| compound | symmetry | system | functional | remark | result |
|---|---|---|---|---|---|
| B₇P₃As₂Sb₂ | R3m | - | HSEsol+SOC | - | computed widest gap near the Fermi level 0.557 eV; computed gap between filled and empty levels 0.557 eV |
| ilmenite CdSnO3 | R-3 | V substituting for Sn, 1 in 8 | r2SCAN | - | lattice constant a 5.445 Å; lattice constant c 14.99 Å; mean distance from the doped site to its 6 nearest neighbours 1.964 Å; change in volume per atom -1.336 % |
| Tl₂GeF₆ | Fm3̄m | fluorine-site chlorine (Cl_F), 1 out of 24 | LDA | doubtful: it includes the strain energy of another functional's geometry | substitution energy 2.1 eV |
| Ti₃ScAsP | Amm2 | - | MS-PBEl | doubtful: it includes the strain energy of another functional's geometry | energy of mixing from ScTi3As2 and ScTi3P2 in the I4mm structure 7.917 meV/atom |